Computed values

Calculations on Pm-3m VIr3(100) on Amm2 BaTiO3(010) with r2SCAN+rVV10 with HSE06 band edges (remark: this method failed a lab check: a barrier's change between two metals on one substrate) yield an electron injection barrier of 0.164 eV and a hole injection barrier of 3.35 eV.
Calculations on a film of Nb(110) on rhombohedral MoS2(0001) with r2SCAN+rVV10 with HSE06 band edges (remark: this method failed a lab check: a barrier's change between two metals on one substrate) yield an electron injection barrier of 0.626 eV and a hole injection barrier of 0.785 eV.
With r2SCAN+rVV10 with HSE06 band edges, we obtain for a film of LaCu2(10-10) on KTbS2(10-14) (remark: this method failed a lab check: a barrier's change between two metals on one substrate; 4f levels left out) an electron injection barrier of 0.724 eV and a hole injection barrier of 2.42 eV.
With r2SCAN+rVV10 with HSE06 band edges, we obtain for a film of ZrTe2(0001) on trigonal La2O3(01-11), fit 2 (remark: this method failed a lab check: a barrier's change between two metals on one substrate) an electron injection barrier of 3.99 eV and a hole injection barrier of 1.28 eV.
Calculations on Ta on InAs(110) with r2SCAN with HSE06 band edges (remark: this method failed a lab check: a barrier's change between two contacts on one III–V crystal; this method failed a lab check: a barrier's change between two nitrides or other such compounds on Si or Ge) yield an electron injection barrier of -0.235 eV and a hole injection barrier of 0.484 eV.
Calculations on NiAl(110) on YF3(010) (β-YF3 structure) with r2SCAN+rVV10 with HSE06 band edges yield an electron injection barrier of 3.37 eV.
Calculations on P63/mmc Ti2AlC(0001) on F-43m SiC(110), fit 3 with r2SCAN+rVV10 with HSE06 band edges (remark: this method failed a lab check: a barrier's change between two metals on one substrate) yield an electron injection barrier of 0.623 eV and a hole injection barrier of 1.60 eV.
Calculations on a film of Au(111) on Ba3SiO5(112) with r2SCAN+rVV10 with HSE06 band edges (remark: this method failed a lab check: a barrier's change between two metals on one substrate) yield an electron injection barrier of 4.44 eV and a hole injection barrier of 0.495 eV.
Calculations on Fm-3m Ag(110) on Pnma YAlO3(100) with r2SCAN+rVV10 with HSE06 band edges (remark: this method failed a lab check: a barrier's change between two metals on one substrate) yield an electron injection barrier of 3.14 eV and a hole injection barrier of 4.21 eV.
Calculations on P-6m2 WC(10-10) on Fd-3m ZnGa2O4(110) with r2SCAN+rVV10 with HSE06 band edges (remark: this method failed a lab check: a barrier's change between two metals on one substrate) yield an electron injection barrier of 1.36 eV and a hole injection barrier of 3.05 eV.
With r2SCAN+rVV10 with HSE06 band edges, we obtain for a film of cubic TaN(100) on c-BN(110) (remark: this method failed a lab check: a barrier's change between two metals on one substrate) an electron injection barrier of 3.42 eV and a hole injection barrier of 2.38 eV.
With r2SCAN+rVV10 with HSE06 band edges, we obtain for Pm-3m Ti3AlN(100) on Pnma Mg2SiO4(101) (remark: this method failed a lab check: a barrier's change between two metals on one substrate) an electron injection barrier of 2.28 eV and a hole injection barrier of 4.50 eV.
Calculations on a film of ScRh3(100) on FeAs2(101), fit 2 with r2SCAN+rVV10 with HSE06 band edges (remark: this method failed a lab check: a barrier's change between two metals on one substrate) yield an electron injection barrier of 0.604 eV and a hole injection barrier of 0.719 eV.
Calculations on a film of LaBi(100) on CaB2O4(101) with r2SCAN+rVV10 with HSE06 band edges (remark: this method failed a lab check: a barrier's change between two metals on one substrate) yield an electron injection barrier of 2.48 eV and a hole injection barrier of 4.74 eV.
With r2SCAN+rVV10 with HSE06 band edges, we obtain for W(111)/ML GeSe (remark: the sheet didn't stay whole; this method failed a lab check: a barrier's change between two contacts, against spectra) an electron injection barrier of 1.12 eV and a hole injection barrier of 0.747 eV.
Calculations on a film of Au(100) on LaN(100) with r2SCAN+rVV10 with HSE06 band edges (remark: this method failed a lab check: a barrier's change between two metals on one substrate) yield an electron injection barrier of -0.154 eV and a hole injection barrier of 0.796 eV.
With r2SCAN+rVV10 with HSE06 band edges, we obtain for Pm-3m BaMoO3(110) on F-43m CdS(110) (remark: this method failed a lab check: a barrier's change between two metals on one substrate) an electron injection barrier of -0.348 eV and a hole injection barrier of 2.46 eV.
Calculations on a film of Be(10-10) on Si3Ge(112) [diamond structure (110)], fit 3 with r2SCAN+rVV10 with HSE06 band edges (remark: this method failed a lab check: a barrier's change between two metals on one substrate) yield an electron injection barrier of 0.543 eV and a hole injection barrier of 0.282 eV.
Calculations on a film of δ-NbN(100) on Rb2Te(111) with r2SCAN+rVV10 with HSE06 band edges (remark: this method failed a lab check: a barrier's change between two metals on one substrate) yield an electron injection barrier of 0.548 eV and a hole injection barrier of 1.97 eV.
Calculations on a film of Pb(100) on TeO3(11-20), fit 2 with r2SCAN+rVV10 with HSE06 band edges (remark: this method failed a lab check: a barrier's change between two metals on one substrate) yield an electron injection barrier of -0.248 eV and a hole injection barrier of 3.39 eV.
With r2SCAN+rVV10 with HSE06 band edges, we obtain for R-3c Ti2O3(0001) on P4bm Ba2TiSi2O8(100) (remark: this method failed a lab check: a barrier's change between two metals on one substrate) an electron injection barrier of 1.51 eV and a hole injection barrier of 4.35 eV.
Calculations on Ti-terminated PbTiO3(100) with a Pt(001) overlayer with r2SCAN+rVV10 with HSE06 band edges yield an electron injection barrier of 1.43 eV.
Calculations on a film of AlTi4N3(0001) on ferroelectric orthorhombic ZrO2(210) with r2SCAN+rVV10 with HSE06 band edges (remark: this method failed a lab check: a barrier's change between two metals on one substrate) yield an electron injection barrier of 1.05 eV and a hole injection barrier of 4.45 eV.
With r2SCAN+rVV10 with HSE06 band edges, we obtain for a film of Al(111) on MgAl2C2(0001) (remark: this method failed a lab check: a barrier's change between two metals on one substrate) an electron injection barrier of 1.84 eV and a hole injection barrier of 0.689 eV.